Computed values

Within PET-OMat-S+D3(BJ) (machine-learned potential), a neutral I vacancy in CaI₂ [R-3m] (36-atom cell, I-rich) is found to have a formation energy of 3.55 eV.
Within DFT-HSE06, a substitutional C impurity at the N site (site 2 of 4) in Hf₃Zr₅N₈ [P-1] (1 in 16) is found to have a N(E) within ~0.4 eV of EF of 0.257 states/eV per atom.
A substitutional In impurity at the Cd site (site 3 of 4) in Cd₂SeTe [Cm] (1 in 16) was studied in DFT-HSE06, where its theoretical widest DOS gap near the Fermi level EF equals 0.935 eV and its theoretical E_gap (HOMO-LUMO) equals 0.000 eV.
Within DFT-PBEsol, the (110) surface of FeIr8 [I4/mmm] (11.4 Å film) is found to have an E_vac − EF of 5.56 eV.
A (001) film of ZrTiSi (about 7 Å thick (on the ordered crystal's own axes), with Hf for the outermost Zr) was studied in DFT-r2SCAN, where its theoretical band-gap energy equals 0.00 eV.
A substitutional Ge impurity at the Bi site in Cs₄Au₂AsBi [Amm2] (1 in 4) was studied in DFT-HSE06, where its theoretical widest DOS gap near the Fermi level EF equals 0.822 eV, its theoretical E_gap (HOMO-LUMO) equals 0.822 eV, its total magnetization of the cell equals 1 μB and its maximum local spin moment equals 0.228 μB.
Within DFT-PBEsol, InGaSe₃ [Cc] is found to have a θD from elastic constants of 194.2 K.
Within DFT-PBEsol, a (11-20) film of Y₃C (about 7 Å thick) is found to have a unit-cell edge length a of 6.135 Å, a b lattice parameter of 9.271 Å, an average nearest-neighbour interatomic distance of 2.530 Å and a thickness d from the bottommost to the topmost atom of 5.396 Å.
Within PET-OMAD-S (machine-learned potential), HfTi₂Al₄ [I4/mmm] is found to have a lowest optical phonon frequency at Γ (imaginary shown as negative) of 102.6 cm-1.
NiAu₃ [P4/mmm] was studied in DFT (LDA) (remark: doubtful: it includes the strain energy of another functional's geometry), where its ΔEf equals 0.03 eV atom⁻¹.
Within DFT-HSE06, a neutral Mo vacancy (10-fold site) in Mo₃Si₄ [I4/mmm] (35-atom cell) is found to have a N(E) within ~0.4 eV of EF of 0.247 states/eV per atom.
Within r2SCAN+SOC, a neutral C vacancy in Zr4InC2Se [P-6m2] (32-atom cell) is found to have a N(E) within ~0.4 eV of EF of 0.356 states/eV per atom.
A substitutional Cu impurity at the Ti site in NiAs-type TiS (1 in 18) was studied in DFT-r2SCAN, where its unit-cell edge length a equals 3.304 Å, its lattice constant c equals 6.326 Å, its mean dopant–neighbour distance over the 6 closest atoms equals 2.496 Å and its relative change in volume per atom equals 0.867 %.
The (110) face of NbRh₂Al₃ [P4/mmm] (10.4 Å film) was studied in MS-PBEl, where its N(E) within ~0.2 eV of EF equals 0.574 states/eV per atom.
Within HSE06+BSE, CaMg₂V₂O₈ [R3m] is found to have a binding energy of the lowest Q = 0 exciton of 1.659 eV, an excitation energy of the lowest-lying bright excitonic state of 3.526 eV, a strong-absorption onset (α = 10 μm⁻¹) of 3.693 eV, a spectral reflectance at 589 nm of 12.41 % and a refractive index at a wavelength of 589 nm of 2.088.
A neutral S vacancy (3-fold site) in CaHf4S8 [R-3m] (26-atom cell, from the pure elements) was studied in DFT-PBEsol, where its formation energy equals 4.13 eV.
TaPd6Te [P4/mmm] was studied in r2SCAN+SOC, where its N(E) within ~0.4 eV of EF equals 0.475 states/eV per atom.
CoPd₇Pt [Imm2] was studied in PET-OMat-S (machine-learned potential), where its volume equals 14.9 Å³ per atom.
The (110) face of In₃As₂Sb [Cmc2₁] (13.0 Å film) was studied in DFT-r2SCAN, where its surface formation energy equals 0.44 J/m².
Within DFT-HSE06, the (11-20) surface of CoCuSnBi [P3m1] (6.1 Å film) is found to have a N(E) within ~0.2 eV of EF of 0.526 states/eV per atom.
IrInO₄ [P2₁/c] was studied in DFT-r2SCAN, where its N(E) within ~0.4 eV of EF equals 0.497 states/eV per atom.
Neutral interstitial B in Hf₄NO [P-1] (36-atom cell) was studied in DFT-r2SCAN, where its max. displacement of host atoms equals 0.146 Å.
The (010) surface of La6NSe3S2 [C2/m] (6.1 Å film) was studied in WC (remark: doubtful: it includes the strain energy of another functional's geometry), where its surface formation energy equals 1.04 J/m².
Within TM, a (11-20) film of NaTiS₂ (about 10 Å thick) is found to have an E_vac − EF of 3.56 eV.
Within DFT-PBEsol, a substitutional Pb impurity at the Al site (site 1 of 7) in Al₇P₅Sb₂ [Cm] (1 in 21) (remark: doubtful) is found to have a total magnetization of the cell of 0.394 μB and a maximum local spin moment of 0.043 μB.
Ga substituting for Cd (site 2 of 2) in Cd3ZnS4 [P-4m2] (1 in 12) was studied in DFT-HSE06 (remark: doubtful: it includes the strain energy of another functional's geometry), where its energy of substitution equals 1.13 eV.
Within vdW-DF3-opt2, Hf₃TiIn [Cmcm] (remark: doubtful: it includes the strain energy of another functional's geometry) is found to have a ΔEf of -0.07 eV atom⁻¹.
A (110) film of Sc₃GaO (about 13 Å thick (on the ordered crystal's own axes), with Bi for the outermost Sc) was studied in DFT-r2SCAN, where its N(E) within ~0.2 eV of EF equals 0.397 states/eV per atom.
Within DFT-HSE06, the (100) surface of PbSbO2I [Cmcm] (5.7 Å film) is found to have an E_vac − E_CBM of 4.38 eV.
Within r2SCAN+D3(BJ), Hf2Te3Se3 [Pm] is found to have a Hill-averaged shear modulus GH of 21.10 GPa, a modulus of elasticity (Hill average) of 53.33 GPa, a highest phonon frequency at q = 0 for the cell used in the calculation of 231.3 cm-1, a ΔH_mix relative to HfTe₃ (P-1) and HfSe₃ (P-1) of 12.69 meV atom⁻¹ and a Hill-averaged Poisson ratio of 0.264.
The (001) surface of Y4RhNi [C2/c] (10.1 Å film) was studied in PET-OMat-S (machine-learned potential), where its surface formation energy equals 0.93 J/m².
A substitutional Au impurity at the Zr site in orthorhombic CaZrO₃ [Pnma] (1 in 8) was studied in r2SCAN+D3(BJ)-ATM, where its total magnetization of the cell equals 1 μB and its maximum local spin moment equals 0.395 μB.